Computed values

With r²SCAN with a full core hole, we obtain for an O atom (of a hydroxyl; neighbours Ga at 1.86 Å (which has 4 O), Zn at 1.92 Å (4 O); H at 0.982 Å; 0.98 Å from the defect) at interstitial H (charge +1; as a hydroxyl; nearest metals Ga at 2.4 Å, Zn at 2.4 Å, In at 3.1 Å, Ga at 3.3 Å and Ga at 3.3 Å) in a-InGaZnO$_{4}$ at a low density of 5.24 g/cm³ (remark: such values missed their lab check; a learned potential made the glass) a chemical shift of the O K absorption edge onset vs. the same atom with the defect absent of 1.79 eV and an O K-edge NEXAFS centroid shift referenced to the same atom without the defect of 1.02 eV.

With LAK with a full core hole on r²SCAN geometries, we obtain for an O atom (neighbours Ga at 1.93 Å (which has 4 O), In at 2.08 Å (5 O), In at 2.23 Å (6 O); 1.95 Å from the defect) at an O vacancy (charge +2; the missing O was bonded to 3 In and 1 Zn; nearest metals In at 2.1 Å, In at 2.4 Å, In at 2.7 Å, Zn at 2.8 Å and Zn at 3.4 Å) in amorphous In-Ga-Zn-O (In:Ga:Zn = 2:1:3) (remark: such values missed their lab check; a learned potential made the glass; includes a lasting rearrangement of the glass) a chemical shift of the O K absorption edge onset vs. the same atom with the defect absent of -0.89 eV and an O K-edge NEXAFS centroid shift referenced to the same atom without the defect of -0.18 eV.